Crystal	Symmetry	Case	Theory	Remark	Result
tetragonal WSi2 (tungsten disilicide)	I4/mmm, No. 139	(001) slab, C11b structure, 15.6 Å slab, relaxed in the 1×1 cell, cut between atomic planes 1.32 Å apart, with Si outermost on both sides, for the outermost Si atom	r2SCAN	-	atomic displacement along the outward surface normal from the bulk-truncated position -0.07 Å; displacement parallel to the surface from the ideal bulk site 0.00 Å; Bader effective charge Q -0.09 e; nearest-neighbor Si-Si distance 2.515 Å
orthorhombic TiSi2 (titanium disilicide)	Fddd, No. 70	(111) slab, C54 structure, axes b < a < c, 18.6 Å slab, relaxed in the 1×1 cell, cut between atomic planes 0.28 Å apart, with Si outermost on both sides, for the Si atom 2.34 Å below the outermost atom	r2SCAN	-	atomic displacement along the outward surface normal from the bulk-truncated position -0.15 Å; displacement parallel to the surface from the ideal bulk site 0.04 Å; Bader effective charge Q -0.73 e; nearest-neighbor Si-Si distance 2.354 Å
RuAl	Pm-3m	step along [1-10] on the (110) surface, unreconstructed, one layer high, from the vicinal (2 2 -1) surface with terraces 6.0 Å wide, second lowest-energy edge termination in PBEsol at midway chemical potentials, whose least coordinated atom is Ru with 7 neighbours, with 0.5 fewer Al atoms per period than the crystal and its terraces would have, for the Al atom with 9 neighbours within 3.09 Å	PBEsol	-	atomic shift from the bulk-truncated position perpendicular to the vicinal plane (positive toward the vacuum) 0.00 Å; mean bond-length relaxation (d − d_bulk)/d_bulk -0.8 %
cubic Cu (copper)	Fm-3m, No. 225	[1-12]-oriented step edge on the (110) face, unreconstructed, one layer high, from the vicinal (13 11 -1) surface with terraces 12.4 Å wide, for the Cu atom with 6 neighbours within 3.03 Å	PBEsol	-	atomic shift from the bulk-truncated position perpendicular to the vicinal plane (positive toward the vacuum) -0.15 Å; mean bond-length relaxation (d − d_bulk)/d_bulk -2.9 %; centre of gravity of the occupied d states referenced to the Fermi energy -2.32 eV
NbC	Fm-3m	(110) surface, 15.8 Å slab, relaxed in the 1×1 cell, cut between atomic planes 1.58 Å apart, with Nb and C outermost on both sides, for the Nb atom 1.47 Å below the outermost atom	r2SCAN	may depend on the slab's thickness; r2SCAN probably overstates the clean faces' magnetism	atomic displacement along the outward surface normal from the bulk-truncated position 0.10 Å; displacement parallel to the surface from the ideal bulk site 0.00 Å; Bader effective charge Q 1.82 e; nearest Nb–C separation 2.16 Å
NiAl	Pm-3m	step along [1-11] on the (110) surface, unreconstructed, one layer high, from the vicinal (3 2 -1) surface with terraces 5.8 Å wide, for the Al atom with 8 neighbours within 2.98 Å	PBEsol	-	atomic shift from the bulk-truncated position perpendicular to the vicinal plane (positive toward the vacuum) -0.05 Å; mean bond-length relaxation (d − d_bulk)/d_bulk -0.7 %
MoSi2 (molybdenum disilicide)	-	[1-10]-oriented step edge on the (110) face, C11b structure, unreconstructed, one layer high, from the vicinal (2 2 -1) surface with terraces 15.6 Å wide, second lowest-energy edge termination in PBEsol at midway chemical potentials, whose least coordinated atom is Si with 5 neighbours, stoichiometric, for the Si atom with 5 neighbours within 3.13 Å	PBEsol	-	atomic shift from the bulk-truncated position perpendicular to the vicinal plane (positive toward the vacuum) 0.08 Å; mean bond-length relaxation (d − d_bulk)/d_bulk -1.2 %
cubic PbS (lead sulfide)	Fm-3m, No. 225	(110) slab, 16.9 Å slab, relaxed in the 1×1 cell, cut between atomic planes 2.11 Å apart, with Pb and S outermost on both sides, for the S atom 1.80 Å below the outermost atom	r2SCAN	may depend on the slab's thickness	atomic displacement along the outward surface normal from the bulk-truncated position 0.24 Å; displacement parallel to the surface from the ideal bulk site 0.29 Å; Bader effective charge Q -1.02 e; nearest S–Pb separation 2.783 Å
cubic Rh (rhodium)	Fm-3m, No. 225	[010]-oriented step edge on the (100) face, unreconstructed, one layer high, from the vicinal (701) surface with terraces 13.2 Å wide, for the Rh atom with 6 neighbours within 3.20 Å	PBEsol	-	atomic shift from the bulk-truncated position perpendicular to the vicinal plane (positive toward the vacuum) -0.14 Å; mean bond-length relaxation (d − d_bulk)/d_bulk -2.7 %; centre of gravity of the occupied d states referenced to the Fermi energy -2.18 eV
CoSi2 (cobalt disilicide)	-	open ledge with line direction [11-2] on the (111)-oriented surface, fluorite structure, unreconstructed, terrace ending in a whole Si-Co-Si layer, one layer high, from the vicinal (375) surface with terraces 9.4 Å wide, third lowest-energy edge termination in PBEsol at midway chemical potentials, whose least coordinated atom is Co with 4 neighbours, with 1 fewer Si atom per period than the crystal and its terraces would have, mean over the Si atoms with 9 neighbours within 2.76 Å	PBEsol	-	atomic shift from the bulk-truncated position perpendicular to the vicinal plane (positive toward the vacuum) -0.07 Å; mean bond-length relaxation (d − d_bulk)/d_bulk -1.1 %
cubic RuSi (ruthenium monosilicide)	Pm-3m, No. 221	(110) slab, 16.5 Å slab, relaxed in the 1×1 cell, cut between atomic planes 2.06 Å apart, with Ru and Si outermost on both sides, for the outermost Si atom	r2SCAN	-	atomic displacement along the outward surface normal from the bulk-truncated position 0.06 Å; displacement parallel to the surface from the ideal bulk site 0.00 Å; Bader effective charge Q 0.47 e; nearest Si–Ru separation 2.527 Å
cubic Pb (lead)	Fm-3m, No. 225	close-packed A-step edge (square microfacet) on the (111) face, unreconstructed, one layer high, from the vicinal (223) surface with terraces 14.1 Å wide, mean over the Pb atoms with 9 neighbours within 4.18 Å	PBEsol	-	atomic shift from the bulk-truncated position perpendicular to the vicinal plane (positive toward the vacuum) -0.07 Å; mean bond-length relaxation (d − d_bulk)/d_bulk -1.2 %
cubic Al (aluminum)	Fm-3m, No. 225	[010]-oriented step edge on the (100) face, unreconstructed, one layer high, from the vicinal (401) surface with terraces 8.0 Å wide, for the Al atom with 9 neighbours within 3.41 Å	PBEsol	-	atomic shift from the bulk-truncated position perpendicular to the vicinal plane (positive toward the vacuum) 0.13 Å; mean bond-length relaxation (d − d_bulk)/d_bulk 0.9 %
cubic W (tungsten)	Im-3m, No. 229	[001]-oriented step edge on the (110) face, unreconstructed, one layer high, from the vicinal (210) surface with terraces 6.7 Å wide, for the W atom with 8 neighbours within 3.28 Å	PBEsol	-	atomic shift from the bulk-truncated position perpendicular to the vicinal plane (positive toward the vacuum) -0.20 Å; mean bond-length relaxation (d − d_bulk)/d_bulk -3.0 %; centre of gravity of the occupied d states referenced to the Fermi energy -2.20 eV
NiSi2 (nickel disilicide)	-	close-packed A-step edge (square microfacet) on the (111) face, fluorite structure, unreconstructed, terrace ending in a whole Si-Ni-Si layer, one layer high, from the vicinal (223) surface with terraces 15.4 Å wide, third lowest-energy edge termination in PBEsol at midway chemical potentials, whose least coordinated atom is Ni with 4 neighbours, with 1 fewer Si atom per period than the crystal and its terraces would have, mean over the Si atoms with 9 neighbours within 2.80 Å	PBEsol	-	atomic shift from the bulk-truncated position perpendicular to the vicinal plane (positive toward the vacuum) -0.01 Å; mean bond-length relaxation (d − d_bulk)/d_bulk -0.7 %
Mo	Im-3m	kink in the step along [1-11] on the (110) surface, unreconstructed, from the vicinal (13 11 -4) surface with kinks 9.0 Å apart and terraces 9.2 Å wide, for the Mo atom with 13 neighbours within 3.25 Å	PBEsol	-	atomic shift from the bulk-truncated position perpendicular to the vicinal plane (positive toward the vacuum) 0.06 Å; mean bond-length relaxation (d − d_bulk)/d_bulk -0.8 %; centre of gravity of the occupied d states referenced to the Fermi energy -2.65 eV